According to LC-ωPBE-D3(BJ)/SMD//B3LYP-D4, the aqueous cleavage of the Si-N bond of Si(NH2)3-NHSiH3 (a cluster model of silicon nitride) by HF2⁻ (3 further explicit waters, etchant at 1 mol/L, associative path) (remark: this method missed its lab check) has a ΔG of the reactant complex vs. separated reactants (25 °C) of 15.0 kJ mol⁻¹, a free energy of the Si–F bond-forming transition state TS1 relative to the isolated reactants at 25 °C of 30.3 kJ mol⁻¹, a G(first intermediate, adduct) − G(separated reactants) at 25 °C of -21.8 kJ mol⁻¹, a Gibbs energy ΔG of the 2nd intermediate (addition complex) relative to the infinitely separated reactants at 25 °C of 32.2 kJ mol⁻¹, a Gibbs free energy of TS3 (H transfer) relative to the separated reactants at 25 °C of 37.8 kJ mol⁻¹ and a free energy of adduct intermediate IM3 with respect to the isolated reactants at 25 °C of 10.4 kJ mol⁻¹. At the PBE0-D3(BJ)/SMD//B3LYP-D4 level, the aqueous oxidation of the Si-H bond of SiH2F-H by H2O2 (3 further explicit waters, etchant at 1 mol/L, multistep oxidation) (remark: this method missed its lab check) shows a ΔG of the reactant complex vs. separated reactants (25 °C) of 23.8 kJ mol⁻¹, a G(first intermediate, adduct) − G(separated reactants) at 25 °C of 15.9 kJ mol⁻¹, a G_rel of the 2nd TS (2 H transfers, T = 25 °C, zero at isolated reactants) of 39.3 kJ mol⁻¹, a Gibbs energy ΔG of the 2nd intermediate (addition complex) relative to the infinitely separated reactants at 25 °C of 34.2 kJ mol⁻¹, a Gibbs energy of the third transition state relative to the separated reactants (Si-O forms, H-O forms, Si-H breaks and O-O breaks, 25 °C) of 86.4 kJ/mol and a ΔG of the product complex vs. separated reactants (25 °C) of -429.8 kJ mol⁻¹. According to ωB97M-V/C-PCM//B3LYP-D4, the aqueous SiH₃-NHSiH₃ + HF₂⁻ reaction (Si–N cleavage, cluster model of hydrogen-rich nitride or polysilazane) (with 3 extra explicit water molecules and 1 M etchant, via an associative route) (remark: this method missed its lab check) has a ΔG of the reactant complex vs. separated reactants (25 °C) of 31.2 kJ mol⁻¹, a Gibbs free energy of the first transition state (Si-F bond formation and H transfer) relative to the separated reactants at 25 °C of 54.4 kJ mol⁻¹, a free energy ΔG of the reaction intermediate referenced to infinitely separated reactants (adduct, 25 °C) of 4.8 kJ mol⁻¹ and a ΔG of the product complex vs. separated reactants (25 °C) of -22.3 kJ mol⁻¹. According to DLPNO-CCSD(T)/CBS//B3LYP-D4 plus ωB97M-V/SMD solvation, the attack of aqueous F⁻, accompanied by NH₄⁺, on SiO₂ (modeled by the Si(OH)F₂-OSiH₃ cluster) with rupture of the Si–O bond (3 extra explicit H2O, [preassociated etchant] = 1 M, associative mechanism) (remark: this method missed its lab check) has a ΔG of the reactant complex vs. separated reactants (25 °C) of 15.0 kJ mol⁻¹, a free energy of the Si–F bond-forming transition state TS1 relative to the isolated reactants at 25 °C of 21.7 kJ mol⁻¹, a G(first intermediate, adduct) − G(separated reactants) at 25 °C of -7.4 kJ mol⁻¹, a ΔG(separated reactants → transition state 2) for forming the Si–O bond at 25 °C of 23.1 kJ mol⁻¹, a Gibbs energy ΔG of the 2nd intermediate (addition complex) relative to the infinitely separated reactants at 25 °C of 20.0 kJ mol⁻¹ and a Gibbs free energy of TS3 (3 H transfers) relative to the separated reactants at 25 °C of 66.1 kJ mol⁻¹. At the ωB97M-V/C-PCM//B3LYP-D4 level, the aqueous cleavage of the P-O bond of PO(OH)2-OPO(OH)2 (a cluster model of phosphosilicate glass) by F⁻ (3 further explicit waters, etchant at 1 mol/L, associative path) (remark: this method missed its lab check) shows a ΔG of the reactant complex vs. separated reactants (25 °C) of -46.6 kJ mol⁻¹, a Gibbs free energy of the first transition state (P-F bond formation and H transfer) relative to the separated reactants at 25 °C of 28.6 kJ mol⁻¹, a free energy ΔG of the reaction intermediate referenced to infinitely separated reactants (adduct, 25 °C) of -4.2 kJ mol⁻¹, a ΔG‡ of TS2 (P–O scission with 2 H transfers, 25 °C) measured from the separated reactants of 1.9 kJ mol⁻¹ and a ΔG of the product complex vs. separated reactants (25 °C) of -84.9 kJ mol⁻¹. At the ωB97M-V/SMD//B3LYP-D4 level, the aqueous reaction of H₃PO₄ with Si(OH)₃-OB(OH)₂ (a model cluster for borosilicate glass) that breaks the Si–O bond (with 3 extra explicit water molecules and 1 M etchant, via an associative route) (remark: this method missed its lab check) shows a ΔG of the reactant complex vs. separated reactants (25 °C) of 8.3 kJ mol⁻¹, a free energy of the Si–O bond-forming transition state TS1 relative to the isolated reactants at 25 °C of 44.7 kJ mol⁻¹, a free energy ΔG of the reaction intermediate referenced to infinitely separated reactants (adduct, 25 °C) of 41.6 kJ mol⁻¹, a ΔG‡ of the second TS (Si–O scission with H transfer, 25 °C) measured from the separated reactants of 62.3 kJ mol⁻¹ and a ΔG of the product complex vs. separated reactants (25 °C) of 18.4 kJ mol⁻¹. According to r2SCAN-D4/SMD//B3LYP-D4, the aqueous SiH(GeH₃)(SiH₃)-GeH₃ + HF reaction (Si–Ge cleavage, SiGe cluster model) (with 3 extra explicit water molecules and 1 M etchant, via an associative route) (remark: this method missed its lab check) has a ΔG of the reactant complex vs. separated reactants (25 °C) of 28.2 kJ mol⁻¹, a G(first intermediate, adduct) − G(separated reactants) at 25 °C of 78.7 kJ mol⁻¹, a Gibbs free energy of TS2 (Si–Ge bond cleavage) relative to the separated reactants at 25 °C of 107.7 kJ mol⁻¹, a Gibbs energy of the 2nd intermediate with respect to the infinitely separated reactants at 25 °C (bond ruptured, new group attached to the centre) of 100.4 kJ mol⁻¹ and a ΔG of the product complex vs. separated reactants (25 °C) of -8.6 kJ mol⁻¹. According to r2SCAN-D4/SMD//B3LYP-D4, the Si(OH)₃-NHSiF₃ + H₃O⁺ acid hydrolysis reaction in water (Si–N cleavage, silicon nitride cluster model) (with 3 extra explicit water molecules and 1 M etchant, via an associative route) (remark: this method missed its lab check; probably too high, as the hydronium must stay beside the bond) has a ΔG of the reactant complex vs. separated reactants (25 °C) of 26.3 kJ mol⁻¹, a free energy of the Si–O bond-forming transition state TS1 relative to the isolated reactants at 25 °C of 77.6 kJ mol⁻¹, a free energy ΔG of the reaction intermediate referenced to infinitely separated reactants (adduct, 25 °C) of 50.4 kJ mol⁻¹, a ΔG‡ of the second TS (Si–N scission with H transfer, 25 °C) measured from the separated reactants of 45.9 kJ mol⁻¹ and a ΔG of the product complex vs. separated reactants (25 °C) of 5.5 kJ mol⁻¹.